DFT results

The Mn-Ru pair (Mn on Cu's site and Ru on Cu's site) in Cu (Fm-3m) (108-site supercell, 2.50 Å apart, on lattice sites 2.53 Å apart, sharing 4 host neighbours) was studied in DFT (r2SCAN) (remark: this method missed its lab check on indium's pairs in Cu and Ag), where its binding energy E$_{b}$ (positive values indicate an attractive interaction) equals 0.209 eV.
Within RPBE on rescaled r²SCAN geometries, the Cl_Mo–Cl_Mo defect pair in cubic molybdenum (Im$\bar{3}$m) (supercell with 108 lattice sites) (remark: the same calculation in r2SCAN missed its lab check on indium's pairs in Cu and Ag; the two sharing one site, which wasn't tried, may be lower) is found to have an E$_{bind}$ for the most energetically favourable geometry found (positive if bound) of 0.876 eV.
Within DFT (r2SCAN), the Mo-H pair (Mo on Ru's site and interstitial H) in Ru (P63/mmc) (96-site supercell, 3.57 Å apart, sharing 2 host neighbours, H beside 6 Ru) (remark: not checked against measurements) is found to have a binding energy E$_{b}$ (positive values indicate an attractive interaction) of 0.018 eV.